First-principles data

[DFT-r2SCAN] a-InGaZnO4 obtained at a quenching rate of 270 K ps⁻¹, O atom (neighbours In at 2.12 Å (which has 4 O), In at 2.18 Å (5 O), In at 2.27 Å (5 O); 2.49 Å from the defect) with the most spin in its sphere at an O vacancy (charge +1; the missing O was bonded to 3 In and 1 Ga; nearest metals In at 1.5 Å, In at 2.1 Å, In at 2.4 Å, Ga at 2.8 Å and In at 3.6 Å) (remark: a learned potential made the glass; this form is never the stable one in HSE06): s-like net spin within the atom's PAW radius = 0.011 electrons, p contribution to the atom's net spin in its projector augmented-wave (PAW) sphere = 0.150 electrons
[HSE06 on r²SCAN geometries] amorphous In-Ga oxide (In:Ga = 1:1), In atom (neighbours O at 2.05, 2.06, 2.16, 2.25 and 2.42 Å; nearest metal Ga at 3.04 Å; 2.44 Å from the defect) at an O vacancy (charge +1; the missing O was bonded to 3 In; nearest metals In at 2.0 Å, In at 2.0 Å, In at 2.4 Å, Ga at 3.2 Å and In at 3.5 Å) (remark: a learned potential made the glass; this form is never the stable one in HSE06): s-like net spin within the atom's PAW radius = 0.008 electrons, p contribution to the atom's net spin in its projector augmented-wave (PAW) sphere = 0.003 electrons, d-projected spin population within the atomic PAW sphere = 0.001 electrons
[LAK on r²SCAN geometries] amorphous Ga-Zn oxide (Ga:Zn = 1:1), O atom (neighbours Ga at 1.89 Å (which has 4 O), Zn at 1.96 Å (3 O), Zn at 1.99 Å (4 O), Zn at 2.31 Å (4 O); 3.2 Å from the defect) at an O vacancy (charge +1; the missing O was bonded to 2 Ga and 1 Zn; nearest metals Zn at 1.9 Å, Ga at 2.1 Å, Ga at 2.3 Å, Ga at 3.2 Å and Zn at 3.2 Å) (remark: a learned potential made the glass; it may ionize in a larger cell; this form is never the stable one in HSE06): s-like net spin within the atom's PAW radius = 0.007 electrons, p contribution to the atom's net spin in its projector augmented-wave (PAW) sphere = 0.031 electrons
[DFT-r2SCAN] amorphous indium gallium zinc oxide with an atomic ratio of In:Ga:Zn = 5:1:3, O atom (neighbours Zn at 2.03 Å (which has 4 O), Zn at 2.06 Å (4 O), In at 2.24 Å (5 O), In at 2.26 Å (5 O); 2.94 Å from the defect) at an O vacancy (charge +1; the missing O was bonded to 4 In; nearest metals In at 2.0 Å, In at 2.0 Å, In at 2.3 Å, In at 3.6 Å and In at 3.7 Å) (remark: a learned potential made the glass; it may ionize in a larger cell; this form is never the stable one in HSE06): s-like net spin within the atom's PAW radius = 0.004 electrons, p contribution to the atom's net spin in its projector augmented-wave (PAW) sphere = 0.035 electrons
[LAK on r²SCAN geometries] amorphous indium zinc oxide with an atomic In:Zn ratio of 5:1, O atom (neighbours Zn at 1.98 Å (which has 4 O), In at 2.08 Å (5 O), In at 2.16 Å (5 O), In at 2.31 Å (6 O); 2.43 Å from the defect) at interstitial H (charge 0; as H on metal; nearest metals Zn at 1.7 Å, In at 2.1 Å, In at 3.0 Å, In at 3.1 Å and In at 3.2 Å) (remark: a learned potential made the glass; the structure isn't a minimum in HSE06; this form is never the stable one in HSE06): s-like net spin within the atom's PAW radius = 0.004 electrons, p contribution to the atom's net spin in its projector augmented-wave (PAW) sphere = 0.083 electrons
[HSE06 on r²SCAN geometries] amorphous indium zinc oxide with an atomic In:Zn ratio of 1:2, O atom (neighbours Zn at 1.97 Å (which has 4 O), Zn at 2.01 Å (3 O), In at 2.21 Å (5 O), In at 2.27 Å (6 O); 3.26 Å from the defect) at an O vacancy (charge +1; the missing O was bonded to 3 Zn; nearest metals Zn at 1.7 Å, Zn at 1.8 Å, Zn at 2.1 Å, Zn at 2.9 Å and Zn at 3.2 Å) (remark: a learned potential made the glass; it may ionize in a larger cell; this form is never the stable one in HSE06): s-like net spin within the atom's PAW radius = 0.006 electrons, p contribution to the atom's net spin in its projector augmented-wave (PAW) sphere = 0.040 electrons
[LAK on r²SCAN geometries] amorphous gallium zinc oxide with an atomic Ga:Zn ratio of 5:1, O atom (neighbours Ga at 1.86 Å (which has 4 O), Ga at 1.90 Å (4 O), Ga at 1.97 Å (3 O); 2.76 Å from the defect) at an O vacancy (charge +1; the missing O was bonded to 2 Ga and 1 Zn; nearest metals Ga at 1.8 Å, Zn at 2.0 Å, Ga at 2.7 Å, Ga at 3.2 Å and Ga at 3.7 Å) (remark: a learned potential made the glass; this form is never the stable one in HSE06): s-like net spin within the atom's PAW radius = 0.009 electrons, p contribution to the atom's net spin in its projector augmented-wave (PAW) sphere = 0.069 electrons
[DFT-r2SCAN] amorphous indium gallium zinc oxide with an atomic ratio of In:Ga:Zn = 1:2:1, O atom (neighbours Ga at 1.92 Å (which has 4 O), In at 2.23 Å (4 O), In at 2.23 Å (6 O); 3.18 Å from the defect) at an O vacancy holding one H (charge 0; as H on metal; the missing O was bonded to 1 In and 2 Ga; nearest metals In at 1.5 Å, Ga at 1.8 Å, Zn at 2.3 Å, Ga at 2.8 Å and Zn at 3.7 Å) (remark: a learned potential made the glass; this form is never the stable one in HSE06): s-like net spin within the atom's PAW radius = 0.004 electrons, p contribution to the atom's net spin in its projector augmented-wave (PAW) sphere = 0.086 electrons
[HSE06 on r²SCAN geometries] amorphous indium gallium zinc oxide with an atomic ratio of In:Ga:Zn = 1:4:1, In atom (neighbours O at 2.06, 2.12, 2.16, 2.18 and 2.24 Å; nearest metal Zn at 2.92 Å; 4.49 Å from the defect) at interstitial H (charge 0; as a hydroxyl; nearest metals Ga at 2.1 Å, Ga at 2.4 Å, Zn at 2.4 Å, Ga at 2.6 Å and Ga at 3.3 Å) (remark: a learned potential made the glass; it may ionize in a larger cell; this form is never the stable one in HSE06): s-like net spin within the atom's PAW radius = 0.001 electrons, p contribution to the atom's net spin in its projector augmented-wave (PAW) sphere = 0.000 electrons, d-projected spin population within the atomic PAW sphere = 0.000 electrons
[DFT-r2SCAN] amorphous indium gallium zinc oxide with an atomic ratio of In:Ga:Zn = 1:1:2, O atom (neighbours Ga at 1.87 Å (which has 4 O), Zn at 1.95 Å (4 O), Zn at 2.06 Å (4 O), Zn at 2.31 Å (4 O); 2.41 Å from the defect) at interstitial H (charge 0; as H on metal; nearest metals Zn at 1.7 Å, In at 2.2 Å, Zn at 2.4 Å, Zn at 2.6 Å and Zn at 3.2 Å) (remark: a learned potential made the glass; the structure isn't a minimum in HSE06; this form is never the stable one in HSE06): s-like net spin within the atom's PAW radius = 0.006 electrons, p contribution to the atom's net spin in its projector augmented-wave (PAW) sphere = 0.109 electrons
[HSE06 on r²SCAN geometries] amorphous gallium zinc oxide with an atomic Ga:Zn ratio of 2:1, Ga atom (neighbours O at 1.80, 1.82 and 1.86 Å; nearest metal Zn at 2.97 Å; 1.78 Å from the defect) at an O vacancy (charge +1; the missing O was bonded to 2 Ga and 1 Zn; nearest metals Ga at 1.7 Å, Ga at 1.8 Å, Zn at 2.2 Å, Zn at 3.0 Å and Ga at 3.0 Å) (remark: a learned potential made the glass; this form is never the stable one in HSE06): s-like net spin within the atom's PAW radius = 0.021 electrons, p contribution to the atom's net spin in its projector augmented-wave (PAW) sphere = 0.033 electrons, d-projected spin population within the atomic PAW sphere = 0.014 electrons
[LAK on r²SCAN geometries] amorphous indium gallium zinc oxide with an atomic ratio of In:Ga:Zn = 2:1:2, In atom (neighbours O at 2.12, 2.16, 2.18, 2.19, 2.19 and 2.51 Å; nearest metal Zn at 2.99 Å; 3.95 Å from the defect) at an O vacancy holding one H (charge 0; as H on metal; the missing O was bonded to 2 In and 1 Ga; nearest metals Ga at 1.6 Å, In at 1.8 Å, In at 3.2 Å, Ga at 3.2 Å and Zn at 3.5 Å) (remark: a learned potential made the glass; this form is never the stable one in HSE06): s-like net spin within the atom's PAW radius = -0.002 electrons, p contribution to the atom's net spin in its projector augmented-wave (PAW) sphere = -0.002 electrons, d-projected spin population within the atomic PAW sphere = 0.000 electrons
[LAK on r²SCAN geometries] amorphous indium gallium zinc oxide with an atomic ratio of In:Ga:Zn = 4:2:3, O atom (neighbours In at 2.10 Å (which has 5 O), In at 2.11 Å (5 O), In at 2.17 Å (6 O); H at 2.09 Å; 2.09 Å from the defect) at interstitial H (charge 0; as H on metal; nearest metals Zn at 1.8 Å, Ga at 2.6 Å, Zn at 2.8 Å, In at 2.8 Å and In at 3.1 Å) (remark: a learned potential made the glass; the structure isn't a minimum in HSE06; this form is never the stable one in HSE06): s-like net spin within the atom's PAW radius = 0.006 electrons, p contribution to the atom's net spin in its projector augmented-wave (PAW) sphere = 0.094 electrons
[HSE06 on r²SCAN geometries] amorphous indium gallium zinc oxide with an atomic ratio of In:Ga:Zn = 2:3:1, In atom (neighbours O at 2.13, 2.13, 2.14, 2.17 and 2.19 Å; nearest metal In at 3.22 Å; 4.53 Å from the defect) at an O vacancy (charge +1; the missing O was bonded to 2 Ga and 1 Zn; nearest metals Ga at 1.8 Å, Zn at 2.0 Å, In at 2.5 Å, Ga at 3.0 Å and Zn at 3.2 Å) (remark: a learned potential made the glass; it may ionize in a larger cell; this form is never the stable one in HSE06): s-like net spin within the atom's PAW radius = 0.006 electrons, p contribution to the atom's net spin in its projector augmented-wave (PAW) sphere = 0.002 electrons, d-projected spin population within the atomic PAW sphere = 0.001 electrons
[LAK on r²SCAN geometries] amorphous Ga-Zn oxide (Ga:Zn = 1:2), H atom (nearest O at 0.977 and 2.46 Å; its O has Ga at 1.91 Å (which has 4 O), Zn at 1.99 Å (4 O), Zn at 2.46 Å (5 O)) at interstitial H (charge 0; as a hydroxyl; nearest metals Ga at 2.4 Å, Zn at 2.5 Å, Ga at 2.6 Å, Zn at 2.7 Å and Zn at 2.8 Å) (remark: a learned potential made the glass; this form is never the stable one in HSE06): s-like net spin within the atom's PAW radius = -0.002 electrons
[DFT-r2SCAN] amorphous In-Ga-Zn oxide (In:Ga:Zn = 4:1:1), In atom (neighbours O at 2.05, 2.12, 2.14 and 2.32 Å; nearest metal Zn at 3.21 Å; 1.99 Å from the defect) with the most spin in its sphere at an O vacancy (charge +1; the missing O was bonded to 3 In and 1 Zn; nearest metals In at 2.0 Å, In at 2.3 Å, Zn at 2.4 Å, In at 2.4 Å and Zn at 3.2 Å) (remark: a learned potential made the glass; it may ionize in a larger cell; this form is never the stable one in HSE06): s-like net spin within the atom's PAW radius = 0.085 electrons, p contribution to the atom's net spin in its projector augmented-wave (PAW) sphere = 0.065 electrons, d-projected spin population within the atomic PAW sphere = 0.007 electrons